Calculated properties

Compound, Case, Method, Remark, Result
Si, "complex of substitutional indium and a chromium interstitial, ground-state configuration in each charge state", HSE06 hybrid DFT, -, "lowest principal value of the force dipole tensor at defect charge q = +1, Fermi level at the top of the valence band (positive when it dilates the crystal) 7.5 eV; middle eigenvalue of the elastic dipole tensor, charge state +1, E_F at the valence band maximum (positive for lattice expansion) 10.9 eV; P_max(q = +1, E_F = E_VBM), largest eigenvalue of the elastic dipole tensor (positive = expansion) 15.9 eV"
MgO, "complex of boron incorporated on the magnesium sublattice and sodium incorporated on the magnesium sublattice, ground-state configuration in each charge state", HSE06 hybrid DFT, not checked against measurements, lowest principal value of the force dipole tensor at defect charge q = 0 (positive when it dilates the crystal) 2.8 eV; middle principal value of the elastic dipole tensor P_ij at q = 0 (positive = expands the crystal) 5.7 eV; maximum eigenvalue of the elastic dipole tensor P_ij for q = 0 (positive = expansive) 11.9 eV
GaAs, "complex of arsenic on the gallium site and boron incorporated on the gallium sublattice, ground-state configuration in each charge state", HSE06 hybrid DFT, -, lowest principal value of the force dipole tensor at defect charge q = 0 (positive when it dilates the crystal) -11.3 eV; middle principal value of the elastic dipole tensor P_ij at q = 0 (positive = expands the crystal) -9.0 eV; maximum eigenvalue of the elastic dipole tensor P_ij for q = 0 (positive = expansive) 1.9 eV
α-Al2O3, "technetium incorporated on the aluminum sublattice, ground-state configuration in each charge state", HSE06 hybrid DFT, the supercell may bias an open shell's anisotropy; not checked against measurements, "lowest principal value of the force dipole tensor at defect charge q = -1, Fermi level at the top of the valence band (positive when it dilates the crystal) 10.0 eV; middle eigenvalue of the elastic dipole tensor, charge state -1, E_F at the valence band maximum (positive for lattice expansion) 17.9 eV; P_max(q = -1, E_F = E_VBM), largest eigenvalue of the elastic dipole tensor (positive = expansion) 17.9 eV"